crystal & symmetry & case & method & remark & result \\
\hline
Y$_4$NiPd$_3$As$_4$ & Pm, #6 & - & SevenNet-l3i5 (machine-learned potential) & - & incompressibility 106 GPa \\
BaCu$_4$As$_2$ & R-3m, #166 & neutral missing Ba atom (VBa), 28-atom cell, from the pure elements & MACE-MPA-0 (machine-learned potential) & - & ΔE$_f$ 2.2 eV \\
Nb$_2$VAu$_2$(001) & I4/mmm, #139 & 7.6 Å film & mBEEF & - & surface energy γ 1.5 J/m² \\
Cd$_5$Hg$_7$S$_{10}$Se$_2$ & Pm, #6 & - & r²SCAN & - & enthalpy of mixing ΔH$_{mix}$ from the R3m end members Cd$_6$S$_5$Se and Hg$_6$S$_5$Se 3.138 meV/atom \\
SrNiGa$_3$ & I4mm, #107 & - & DFT-LDA & doubtful: it includes the strain energy of another functional's geometry & formation energy per atom -0.5 eV/atom \\
ordered Ta$_{0.5}$Nb$_{0.5}$MoC & P3m1, #156 & neutral B interstitial (B$_{i}$), 24-atom cell, from the pure elements & PET-OMAD-S (machine-learned potential) & - & ΔE$_f$ -0.1 eV \\
Sr3Pd2As3 & Cmcm & (001) surface, 7.9 Å film & MS1 & - & electronic density of states near the Fermi level (within about 0.2 eV) 0.627 states/eV per atom \\
Sr3Sc2O5Te & P4/mmm & P substituting for O (4-fold site), 5% P & r²SCAN & - & cell spin magnetic moment 1 μ_B; largest local spin magnetic moment μ$_{spin}$ 0.228 μ_B \\
AlB2-type ZrB$_2$ & P6/mmm, #191 & B-site Al (AlB), 1 in 16 & MS1 & - & electronic density of states near the Fermi level (within about 0.4 eV) 0.110 states/eV per atom \\
Hf$_2$CuGa$_2$ & P4/mbm, #127 & - & GGA-PBEsol & - & lowest optical phonon frequency at Γ (imaginary shown as negative) 55.17 1/cm \\
MnRhCoGa & F-43m, #216 & - & MACE-MPA-0 (machine-learned potential) & - & average volume per atom 13 Å^3/atom \\
Cu$_4$Sn & P4/nbm, #125 & - & HSE & - & average volume per atom 15 Å^3/atom \\
Bi$_2$Sb$_4$STe$_8$ & Cm, #8 & isolated sheet, 2 layers & r2SCAN+rVV10 & - & valence band maximum below the vacuum level 5.1 eV \\
VWGeSi$_3$ & P4mm, #99 & - & MACE-MPA-0 (machine-learned potential) & - & average volume per atom 14 Å^3/atom \\
Pb$_2$CdSe$_2$Te & Immm, #71 & neutral Se on the Cd site (SeCd), 30-atom cell, from the pure elements & r²SCAN & - & ΔE$_f$ 2.2 eV \\
HfSn$_2$S$_3$Se$_3$ & - & Sn-site Pb (PbSn) (next to 4 S and 2 Se) in a sheet, 10% Pb & HISS & - & valence band maximum below the vacuum level 7.0 eV \\
HfGa2-type TiAl$_2$ & - & neutral missing Al atom (VAl) (next to 6 Al and 6 Ti), 24-atom cell, Ti-rich & GGA-PBEsol & - & ΔE$_f$ 1.8 eV \\
Pt$_4$Ni$_3$Ga & I4/mmm, #139 & - & HSE & - & calculated band-gap energy 0.0 eV \\
HfPd$_2$Ag & P4/mmm, #123 & - & PET-OMat-S (machine-learned potential) & - & formation energy per atom -0.6 eV/atom \\
WNi$_3$(0001) & P6$_3$/mmc, #194 & 8.4 Å film & r²SCAN & - & surface energy γ 2.4 J/m² \\
BeZnTe2 & Cm & (010) surface, 10.3 Å film & SCAN+rVV10 & - & calculated band-gap energy 2.0 eV \\
K$_2$OsBr$_6$(110) & C2/m, #12 & 17.6 Å film & r²SCAN & - & magnetic moment 0.2 Bohr magnetons per atom \\
Ir4Pt4Cu3Ni3 & P1 & - & DFT-LDA & - & calculated band-gap energy 0.0 eV \\
antifluorite Mg2Ge & Fm-3m & Zr substituting for Mg, 1 in 16 & LDA+SOC & doubtful: the moment doesn't fit the electron count, so bands are partly filled on this k-mesh & cell spin magnetic moment 1.177 μ_B; largest local spin magnetic moment μ$_{spin}$ 0.276 μ_B; maximum magnitude of the site-projected orbital moment 0.027 μ_B \\
La$_3$YNi$_4$O$_{10}$ & Pm, #6 & - & r²SCAN & - & average volume per atom 13 Å^3/atom \\
Co$_2$Pt$_6$Ni(010) & Fmmm, #69 & 22.5 Å film & GGA-PBEsol & - & surface energy γ 2.0 J/m² \\
VCo2Si3 & R3m & - & GGA-PBEsol & - & electronic density of states near the Fermi level (within about 0.4 eV) 0.494 states/eV per atom \\
Sc$_4$PSeS$_2$ & Imma, #74 & - & GGA-PBEsol & - & electronic density of states near the Fermi level (within about 0.4 eV) 0.455 states/eV per atom \\
Ru$_2$PtGa$_3$(010) & Cmmm, #65 & 12.7 Å film & WC & - & electronic density of states near the Fermi level (within about 0.2 eV) 0.455 states/eV per atom \\
ordered In$_{0.875}$Ga$_{0.125}$Se & - & neutral missing Se atom (VSe) (site 1 of 4) in a sheet, 32-atom cell & GGA-PBEsol & doubtful & electron affinity 4.7 eV \\
SrPd$_2$P$_4$ & I4/mmm, #139 & - & r²SCAN & - & electronic density of states near the Fermi level (within about 0.4 eV) 0.209 states/eV per atom; G$_{Hill}$ 37.82 GPa; VRH Young's modulus 100.7 GPa; elastic tensor component C$_{11}$ 184.1 GPa; elastic tensor component C$_{12}$ 42.79 GPa; elastic tensor component C$_{13}$ 72.37 GPa \\
PdAu$_3$In$_3$Sn$_3$ & P3m1, #156 & - & GGA-PBEsol & without LO-TO splitting & maximum zone-center phonon frequency (no LO-TO splitting) 177 1/cm \\